crystal & space group & case & theory & remark & cell volume per atom [Å³ per atom] \\
\hline
tetragonal Ge$_2$HfSnO$_6$ & #83 & - & MACE-MPA-0 (machine-learned potential) & - & 12.9 \\
Mg4SiGe & P4/mmm & +1.5% uniaxial strain along [100] & PET-MAD-S 1.6+D3(BJ) (machine-learned potential) & - & 21.1 \\
rhombohedral Cu$_2$Bi$_2$SbNCl$_2$ & #160 & pressure: 1.5 GPa & LDA & - & 19.3 \\
InBNSb & R3m & - & SevenNet-0 (machine-learned potential) & doubtful: it relaxed to a cell whose proportions differ from the given one's by over 8% & 17.9 \\
orthorhombic ordered Ga$_{0.5}$Al$_{0.5}$As & #26 & - & PET-OMAD-S (machine-learned potential) & - & 22.8 \\
hexagonal Gd$_2$Au$_2$GaP & #187 & - & r2SCAN & - & 21.3 \\
RuNiAl2 & P4/mmm & +2.4% uniaxial strain along [001] & PBE & - & 13.1 \\
hexagonal TiLi$_2$ & #194 & - & PBE & - & 17.1 \\